[r2SCAN meta-GGA] A-type La2O3, yttrium–germanium complex (Y_La–Ge_La), charge -3, atom: Ge with 2 O at 1.99 to 2.09 Å and 1 La at 3.17 Å, part of the defect: Bader charge of Ge (ground state) = 0.22 e
[r2SCAN meta-GGA] NbSi2 (P6222), germanium on the silicon site: Bader charge of Ge = -0.50 e, magnetic moment of Ge = 0 μB, relaxation volume = 2.3 Å³, shortest Ge-Si distance = 2.60 Å, shortest Ge-Nb distance = 2.63 Å
[r2SCAN meta-GGA] wurtzite GaN (P63mc), Ge on Ga's site next to Sc on Ga's site, charge +1, atom: Ge with 4 N at 1.86 to 1.89 Å, part of the defect: Bader charge of Ge (ground state) = 2.03 e
[r2SCAN meta-GGA] diamond-cubic Ge, hydrogen–bismuth complex (H_i–Bi_Ge), at the measured lattice, charge 0, atom: Ge with 1 H at 1.59 Å, 3 Ge at 2.42 Å and 1 Bi at 3.02 Å, 1.6 Å from the defect: Bader charge of Ge (ground state) = 0.24 e, change in the Bader charge of Ge (from the perfect crystal) = 0.24 e
[r2SCAN meta-GGA] HfN (Fm-3m), Ge migration by the vacancy mechanism, on Hf's site, paired with a vacancy of Hf: Bader charge of Ge (in the lowest state) = 1.08 e, magnetic moment of Ge (in the lowest state) = 0 μB, relaxation volume (in the lowest state) = -0.4 Å³, shortest Ge-N distance (in the lowest state) = 2.06 Å
[r2SCAN meta-GGA] Ti2AlN (P63/mmc), germanium on the nitrogen site: Bader charge of Ge = -1.48 e, magnetic moment of Ge = 0 μB, relaxation volume = 19.5 Å³, shortest Ge-Ti distance = 2.31 Å
[r2SCAN meta-GGA] wurtzite AlN (P63mc), C on N's site next to Ge on Al's site, charge -2, atom: Ge with 1 C at 1.96 Å and 2 N at 2.06 Å, part of the defect: Bader charge of Ge (ground state) = 0.81 e
[r2SCAN meta-GGA] RhAl (Pm-3m), germanium on the rhodium site: Bader charge of Ge = -1.15 e, magnetic moment of Ge = 0 μB, relaxation volume = 6.0 Å³, shortest Ge-Al distance = 2.63 Å, shortest Ge-Rh distance = 2.98 Å
[r2SCAN meta-GGA] RuTi (Pm-3m), vacancy-mediated migration of germanium, on the Ti sublattice, in a pair with one Ti vacancy: Bader charge of Ge (at the transition state) = -0.01 e, magnetic moment of Ge (at the transition state) = 0 μB, relaxation volume (at the transition state) = -3.1 Å³, shortest Ge-Ru distance (at the transition state) = 2.63 Å, shortest Ge-Ti distance (at the transition state) = 3.00 Å
[r2SCAN meta-GGA] Mo3Si (Pm-3n), interstitial Ge: Bader charge of Ge = -1.15 e, magnetic moment of Ge = 0 μB, relaxation volume = 21.8 Å³, shortest Ge-Si distance = 2.13 Å, shortest Ge-Mo distance = 2.41 Å